Calculated properties

* oxidative attack of ClO⁻ on the Si–Si bond of the SiH2(SiH3)–SiH3 cluster model of Si in water, 3 further explicit waters, etchant at 1 mol/L, multistep oxidation: ωB97M-V/SMD//B3LYP-D4 (remark: this method missed its lab check) relative electronic energy of the pre-reactive complex (separated reactants set to zero) -28.6 kJ/mol, electronic energy of the Si–O bond-forming first transition state with respect to the separated reactants -10.0 kJ/mol, electronic energy of the adduct intermediate relative to the separated reactants -16.2 kJ/mol, electronic energy of the second transition state relative to the separated reactants (Si-O forms, Si-Si breaks and O-Cl breaks) -1.4 kJ/mol, ΔEel(separated reactants → product complex) -520.7 kJ/mol
* scission of the Si-N bond of SiF3-NHSiH3 (a Si3N4 model cluster) by HF2⁻ in aqueous solution, 3 further explicit waters, etchant at 1 mol/L, associative path: ωB97M-V/SMD//B3LYP-D4 (remark: this method missed its lab check) relative electronic energy of the pre-reactive complex (separated reactants set to zero) -32.2 kJ/mol, electronic energy ΔE of the first intermediate (an adduct) with the separated reactants as zero -85.4 kJ/mol, electronic energy change from the isolated reactants to transition state 2 (hydrogen transfer) -75.5 kJ/mol, ΔEel(separated reactants → adduct IM2) -74.0 kJ/mol, third-transition-state electronic energy ΔE measured from the isolated reactants (Si–O bond making) -74.8 kJ/mol, electronic energy of the third intermediate (an adduct) with respect to the isolated reactants -129.8 kJ/mol
* reaction of H2O2 with Ti(OH)2F–OTi(OH)3 (model compound for TiO2) in water that cleaves the Ti–O linkage but not the reagent's O–O bond, 3 further explicit waters, etchant at 1 mol/L, a path on which the metal first binds the new group: ωB97M-V/SMD//B3LYP-D4 (remark: this method missed its lab check; includes the metal's uptake of water; the metal may hold too few waters; forms with a further bridge, which can be much lower, were left out) relative electronic energy of the pre-reactive complex (separated reactants set to zero) -65.2 kJ/mol, electronic energy of the Ti–O bond-forming first transition state with respect to the separated reactants -51.1 kJ/mol, electronic energy of the 1st intermediate (target bond intact, non-water ligand added to the metal) minus the sum of the electronic energies of the isolated reactants -71.4 kJ/mol, electronic energy change from the isolated reactants to transition state 2 (hydrogen transfer) -53.3 kJ/mol, electronic energy of IM2 (uncleaved, with a new non-water group attached to the metal) relative to the sum of the isolated reactant energies -73.4 kJ/mol, electronic energy of the third transition state relative to the separated reactants (Ti-O forms and 2 H transfers) -80.8 kJ/mol
* attack of HF(aq) that breaks the Si–N bond of Si(NHSiH3)2(NH2)-NH2 (a cluster representing silicon nitride), 3 further explicit waters, etchant at 1 mol/L, associative path: ωB97M-V/SMD//B3LYP-D4 (remark: this method missed its lab check) relative electronic energy of the pre-reactive complex (separated reactants set to zero) -59.8 kJ/mol, electronic energy of the Si–F bond-forming first transition state with respect to the separated reactants -54.2 kJ/mol, electronic energy ΔE of the first intermediate (an adduct) with the separated reactants as zero -118.1 kJ/mol, ΔEel(separated reactants → adduct IM2) -117.7 kJ/mol, electronic energy ΔE of the second TS (rupture of the Si–N bond) measured from the separated reactants -81.7 kJ/mol, ΔEel(separated reactants → product complex) -162.8 kJ/mol
* aqueous cleavage of the Ge-Ge bond of Ge(GeH3)(OH)2-GeH3 (a cluster model of germanium) by two HF, 3 further explicit waters, etchant at 1 mol/L, its parts already together, associative path: ωB97M-V/SMD//B3LYP-D4 (remark: this method missed its lab check) relative electronic energy of the pre-reactive complex (separated reactants set to zero) -46.1 kJ/mol, Eel(TS1) − Eel(separated reactants) for Ge–F bond formation with 2 H transfers -1.9 kJ/mol, electronic energy of the adduct intermediate relative to the separated reactants -13.6 kJ/mol, electronic energy of the second transition state relative to the separated reactants (Ge-Ge breaks and 3 H transfers) 79.3 kJ/mol, ΔEel(separated reactants → product complex) -63.3 kJ/mol
* the aqueous cleavage of the Ge-Ge bond of GeH(GeH3)(OH)-GeH3 (a cluster model of germanium) by OH⁻, 3 further explicit waters, etchant at 1 mol/L, associative path: ωB97M-V/SMD//B3LYP-D4 (remark: this method missed its lab check) relative electronic energy of the pre-reactive complex (separated reactants set to zero) -50.3 kJ/mol, TS1 electronic energy relative to infinitely separated reactants (Ge-O bond forming, H transferring) -19.3 kJ/mol, electronic energy ΔE of the first intermediate (an adduct) with the separated reactants as zero -36.2 kJ/mol, relative electronic energy of TS2 (Ge–Ge scission, separated reactants = 0) -1.5 kJ/mol, electronic energy of the post-cleavage intermediate Int2 (new ligand on the central atom) relative to the separated-reactant asymptote -19.0 kJ/mol, electronic energy of the third saddle point (H transfer) relative to the separated-reactant limit 29.2 kJ/mol
* Ge-N bond-breaking reaction in wet etching of an oxidized germanium nitride surface (modeled as the cluster Ge(OH)3-NHGe(OH)3) by aqueous HCl, 3 further explicit waters, etchant at 1 mol/L, its parts already together, associative path: ωB97M-V/SMD//B3LYP-D4 (remark: this method missed its lab check) relative electronic energy of the pre-reactive complex (separated reactants set to zero) -76.0 kJ/mol, electronic energy of the Ge–Cl bond-forming first transition state with respect to the separated reactants -65.2 kJ/mol, electronic energy of the adduct intermediate relative to the separated reactants -88.7 kJ/mol, electronic energy ΔE of the second TS (rupture of the Ge–N bond) measured from the separated reactants -66.7 kJ/mol, ΔEel(separated reactants → product complex) -83.9 kJ/mol
* the aqueous cleavage of the B-O bond of B(OH)2-OSi(OH)3 (a cluster model of borosilicate glass) by HF, 3 further explicit waters, etchant at 1 mol/L, associative path: ωB97M-V/SMD//B3LYP-D4 (remark: this method missed its lab check) relative electronic energy of the pre-reactive complex (separated reactants set to zero) -45.5 kJ/mol, TS1 electronic energy relative to infinitely separated reactants (B-F bond forming, H transferring) -11.4 kJ/mol, electronic energy ΔE of the first intermediate (an adduct) with the separated reactants as zero -48.4 kJ/mol, electronic energy change from the isolated reactants to transition state 2 (hydrogen transfer) -27.1 kJ/mol, ΔEel(separated reactants → adduct IM2) -29.4 kJ/mol, electronic energy of TS3 (B-O bond cleavage) relative to the separated reactants -28.6 kJ/mol
* aqueous cleavage of the Ti-O bond of Ti(OH)3-OSi(OH)3 (a cluster model of a silicate of Ti) by acid hydrolysis with H3O⁺, 3 further explicit waters, etchant at 1 mol/L, hydrolysis: ωB97M-V/SMD//B3LYP-D4 (remark: this method missed its lab check; includes the metal's uptake of water; the metal may hold too few waters; forms with a further bridge, which can be much lower, were left out) relative electronic energy of the pre-reactive complex (separated reactants set to zero) -87.9 kJ/mol, ΔE‡ for Ti–O cleavage relative to separated reactants -50.6 kJ/mol, ΔEel(separated reactants → product complex) -60.4 kJ/mol
* reaction of the H2PO4⁻ anion with In(OH)2(H2O)–OIn(OH)2(H2O) (model compound for In2O3) that cleaves the In–O linkage in water, 3 further explicit waters, etchant at 1 mol/L, a path on which the metal first binds the new group: ωB97M-V/SMD//B3LYP-D4 (remark: this method missed its lab check; includes the metal's uptake of water; the metal may hold too few waters; forms with a further bridge, which can be much lower, were left out) relative electronic energy of the pre-reactive complex (separated reactants set to zero) -113.5 kJ/mol, electronic energy of the In–O bond-forming first transition state with respect to the separated reactants -105.5 kJ/mol, electronic energy of the 1st intermediate (target bond intact, non-water ligand added to the metal) minus the sum of the electronic energies of the isolated reactants -164.1 kJ/mol, electronic energy of the second transition state relative to the separated reactants (In-O forms and H transfer) -149.3 kJ/mol, electronic energy of IM2 (uncleaved, with a new non-water group attached to the metal) relative to the sum of the isolated reactant energies -158.8 kJ/mol, electronic energy of TS3 (In-O bond cleavage) relative to the separated reactants -119.6 kJ/mol
* oxidative attack of H2O2 together with NH3 on the Si–Si bond of the silicon model cluster SiH(SiH3)2-SiH3 in water, 3 further explicit waters, etchant at 1 mol/L, its parts already together, multistep oxidation: ωB97M-V/SMD//B3LYP-D4 (remark: this method missed its lab check) relative electronic energy of the pre-reactive complex (separated reactants set to zero) -24.6 kJ/mol, electronic energy of the Si–O bond-forming first transition state with respect to the separated reactants -4.9 kJ/mol, electronic energy of the intermediate relative to the separated reactants (with the bond whole) -14.4 kJ/mol, electronic energy of the second transition state relative to the separated reactants (Si-O forms, Si-Si breaks, O-O breaks and H transfer) 21.9 kJ/mol, ΔEel(separated reactants → product complex) -518.6 kJ/mol
* aqueous-phase hydrolysis of the Si-O linkage by H3O⁺ in the Si(OH)2F-OSiH3 cluster representing SiO2, 6 further explicit waters, etchant at 1 mol/L, associative path: ωB97M-V/SMD//B3LYP-D4 (remark: this method missed its lab check; probably too high, as the hydronium must stay beside the bond) relative electronic energy of the pre-reactive complex (separated reactants set to zero) -49.2 kJ/mol, electronic energy of the Si–O bond-forming first transition state with respect to the separated reactants -24.6 kJ/mol, electronic energy ΔE of the first intermediate (an adduct) with the separated reactants as zero -37.6 kJ/mol, electronic energy change from the isolated reactants to transition state 2 (hydrogen transfer) -18.4 kJ/mol, ΔEel(separated reactants → adduct IM2) -18.3 kJ/mol, ΔE(TS3) vs. separated reactants (2 H transfers) -10.2 kJ/mol
* aqueous oxidation of the Si-Si bond of SiH-Si across the dimer of a nine-atom cage cut from Si(100) and capped with H (a cluster model of silicon) by peracetic acid, 3 further explicit waters, etchant at 1 mol/L, one-step oxidation: ωB97M-V/SMD//B3LYP-D4 (remark: this method missed its lab check) relative electronic energy of the pre-reactive complex (separated reactants set to zero) -33.4 kJ/mol, electronic energy of the transition state relative to the separated reactants (2 Si-O bonds form, Si-Si breaks, O-O breaks and 4 H transfers) 57.0 kJ/mol, ΔEel(separated reactants → product complex) -516.2 kJ/mol
* the aqueous cleavage of the Si-Ge bond of SiH3-GeH3 (a cluster model of SiGe) by HF2⁻, 3 further explicit waters, etchant at 1 mol/L, associative path: ωB97M-V/SMD//B3LYP-D4 (remark: this method missed its lab check) relative electronic energy of the pre-reactive complex (separated reactants set to zero) -15.6 kJ/mol, electronic energy of the Si–F bond-forming first transition state with respect to the separated reactants 8.8 kJ/mol, electronic energy ΔE of the first intermediate (an adduct) with the separated reactants as zero 4.6 kJ/mol, electronic energy of the post-cleavage intermediate Int2 (new ligand on the central atom) relative to the separated-reactant asymptote 17.4 kJ/mol, ΔE(TS3) vs. separated reactants (2 H transfers) 56.6 kJ/mol, ΔEel(separated reactants → product complex) -114.7 kJ/mol
* the aqueous cleavage of the Si-O bond of Si(OH)3-OHf(OH)3 (a cluster model of a silicate of Hf) by H3PO4, 3 further explicit waters, etchant at 1 mol/L, associative path: ωB97M-V/SMD//B3LYP-D4 (remark: this method missed its lab check; includes the metal's uptake of water; the metal may hold too few waters; forms with a further bridge, which can be much lower, were left out) relative electronic energy of the pre-reactive complex (separated reactants set to zero) -160.1 kJ/mol, TS1 electronic energy relative to infinitely separated reactants (Si-O bond forming, H transferring) -92.5 kJ/mol, electronic energy of the adduct intermediate relative to the separated reactants -111.1 kJ/mol, electronic energy ΔE of the second TS (rupture of the Si–O bond) measured from the separated reactants -94.8 kJ/mol, ΔEel(separated reactants → product complex) -129.6 kJ/mol
* aqueous oxidation of the Si-Si bond of Si(AsH2)(SiH3)(OH)-SiH3 (a cluster model of silicon with arsenic) by peracetic acid, 3 further explicit waters, etchant at 1 mol/L, multistep oxidation: ωB97M-V/SMD//B3LYP-D4 (remark: this method missed its lab check) relative electronic energy of the pre-reactive complex (separated reactants set to zero) -41.7 kJ/mol, TS1 electronic energy relative to infinitely separated reactants (Si-O bond forming, H transferring) 11.4 kJ/mol, electronic energy of the adduct intermediate relative to the separated reactants 2.5 kJ/mol, electronic energy of the second transition state relative to the separated reactants (Si-O forms, Si-Si breaks and O-O breaks) 21.8 kJ/mol, ΔEel(separated reactants → product complex) -576.8 kJ/mol
* aqueous-phase scission of the silicon–tin bond in Si(OH)3-SnH3 (a molecular model for SiGeSn) by the F⁻ ion, 3 further explicit waters, etchant at 1 mol/L, associative path: ωB97M-V/SMD//B3LYP-D4 (remark: this method missed its lab check) relative electronic energy of the pre-reactive complex (separated reactants set to zero) -61.0 kJ/mol, electronic energy of the Si–F bond-forming first transition state with respect to the separated reactants -46.0 kJ/mol, electronic energy ΔE of the first intermediate (an adduct) with the separated reactants as zero -62.5 kJ/mol, electronic energy ΔE of the second TS (rupture of the Si–Sn bond) measured from the separated reactants -59.3 kJ/mol, electronic energy of the post-cleavage intermediate Int2 (new ligand on the central atom) relative to the separated-reactant asymptote -106.6 kJ/mol, electronic energy of the third saddle point (H transfer) relative to the separated-reactant limit -55.6 kJ/mol
* reaction of SiH(OH)2-NHSiH3 (SiN cluster model) with liquid water to break the Si-N bond, 3 further explicit waters, in pure water, direct path with no adduct: ωB97M-V/SMD//B3LYP-D4 (remark: this method missed its lab check) relative electronic energy of the pre-reactive complex (separated reactants set to zero) -37.4 kJ/mol, electronic energy of the transition state relative to the separated reactants (Si-O forms, Si-N breaks and 3 H transfers) 42.8 kJ/mol, ΔEel(separated reactants → product complex) -69.8 kJ/mol
* reaction of HCl with Ge(OH)3–OSiH3 (model compound for oxidized SiGe) that cleaves the Ge–O linkage in aqueous solution, 3 further explicit waters, etchant at 1 mol/L, its parts already together, associative path: ωB97M-V/SMD//B3LYP-D4 (remark: this method missed its lab check) relative electronic energy of the pre-reactive complex (separated reactants set to zero) -51.4 kJ/mol, electronic energy of the Ge–Cl bond-forming first transition state with respect to the separated reactants -43.6 kJ/mol, electronic energy ΔE of the first intermediate (an adduct) with the separated reactants as zero -49.7 kJ/mol, electronic energy of TS2 (2 H transfers) relative to the separated reactants -33.6 kJ/mol, ΔEel(separated reactants → adduct IM2) -38.3 kJ/mol, electronic energy of TS3 (Ge-O bond cleavage) relative to the separated reactants -32.4 kJ/mol
* aqueous cleavage of the B-O bond of B(OH)2-OSi(OH)3 (a cluster model of borosilicate glass) by HF with acetic acid, 3 further explicit waters, etchant at 1 mol/L, its parts already together, associative path: ωB97M-V/SMD//B3LYP-D4 (remark: this method missed its lab check) relative electronic energy of the pre-reactive complex (separated reactants set to zero) -52.6 kJ/mol, electronic energy of the B–F bond-forming first transition state with respect to the separated reactants -30.0 kJ/mol, electronic energy ΔE of the first intermediate (an adduct) with the separated reactants as zero -49.7 kJ/mol, electronic energy change from the isolated reactants to transition state 2 (hydrogen transfer) -47.2 kJ/mol, ΔEel(separated reactants → adduct IM2) -72.4 kJ/mol, ΔE(TS3) vs. separated reactants (2 H transfers) -31.8 kJ/mol
* breaking of the B–F bond in aqueous [B(OH)3-F]⁻ by the OH⁻ ion, 3 further explicit waters, etchant at 1 mol/L, dissociative path: ωB97M-V/SMD//B3LYP-D4 (remark: this method missed its lab check; continuum solvation is poor at so high a charge) relative electronic energy of the pre-reactive complex (separated reactants set to zero) -36.5 kJ/mol, electronic energy of the first transition state relative to the separated reactants (B-F breaks) -10.8 kJ/mol, electronic energy of the intermediate relative to the separated reactants (with the bond broken and nothing in its place) -45.2 kJ/mol, electronic energy of the second transition state relative to the separated reactants (B-O forms and H transfer) -14.2 kJ/mol, ΔEel(separated reactants → product complex) -70.8 kJ/mol
* the aqueous cleavage of the Si-Si bond of Si(OH)2-Si on an edge of a ten-atom cage cut from silicon and capped with H, as on a (100) face (a cluster model of silicon) by HF, 3 further explicit waters, etchant at 1 mol/L, associative path: ωB97M-V/SMD//B3LYP-D4 (remark: this method missed its lab check) relative electronic energy of the pre-reactive complex (separated reactants set to zero) -40.6 kJ/mol, Eel(TS1) − Eel(separated reactants) for Si–F bond formation with 2 H transfers -12.3 kJ/mol, electronic energy ΔE of the first intermediate (an adduct) with the separated reactants as zero -19.9 kJ/mol, electronic energy of the post-cleavage intermediate Int2 (new ligand on the central atom) relative to the separated-reactant asymptote -16.1 kJ/mol, ΔE(TS3) vs. separated reactants (2 H transfers) -2.0 kJ/mol, ΔEel(separated reactants → product complex) -144.0 kJ/mol
* Al–O bond cleavage in the Al silicate cluster model [Al(OH)3-OSi(OH)3]⁻ by OH⁻ in aqueous solution, 3 further explicit waters, etchant at 1 mol/L, hydrolysis: ωB97M-V/SMD//B3LYP-D4 (remark: this method missed its lab check; continuum solvation is poor at so high a charge; includes the metal's uptake of water; the metal may hold too few waters; forms with a further bridge, which can be much lower, were left out) relative electronic energy of the pre-reactive complex (separated reactants set to zero) -86.1 kJ/mol, ΔE‡ for Al–O cleavage relative to separated reactants -43.9 kJ/mol, ΔEel(separated reactants → product complex) -69.8 kJ/mol
* the aqueous cleavage of the Si-O bond of Si(OH)2F-OSi(OH)3 (a cluster model of SiO2) by HF with H3O⁺, 3 further explicit waters, etchant at 1 mol/L, its parts already together, associative path: ωB97M-V/SMD//B3LYP-D4 (remark: this method missed its lab check) relative electronic energy of the pre-reactive complex (separated reactants set to zero) -64.6 kJ/mol, TS1 electronic energy relative to infinitely separated reactants (Si-F bond forming, H transferring) -37.4 kJ/mol, electronic energy ΔE of the first intermediate (an adduct) with the separated reactants as zero -59.0 kJ/mol, electronic energy change from the isolated reactants to transition state 2 (hydrogen transfer) -49.4 kJ/mol, ΔEel(separated reactants → adduct IM2) -54.5 kJ/mol, electronic energy of TS3 (Si-O bond cleavage) relative to the separated reactants -45.7 kJ/mol